First-principles data

formula  symmetry  functional  result
Ag3SBr  Cmcm, no. 63  r2SCAN meta-GGA  field gradient Vzz (S) 3.56 ×10²¹ V/m²; field gradient's asymmetry (S) 0.45; quadrupole coupling size (S) 5.97 MHz; highest NQR line (S) 3.08 MHz
VCu2  P6/mmm, no. 191  r2SCAN meta-GGA  field gradient Vzz (V) -2.42 ×10²¹ V/m²; field gradient's asymmetry (V) 0.00; quadrupole coupling size (V) 3.05 MHz; highest NQR line (V) 0.653 MHz; field gradient Vzz (Cu) 1.64 ×10²¹ V/m²; field gradient's asymmetry (Cu) 0.00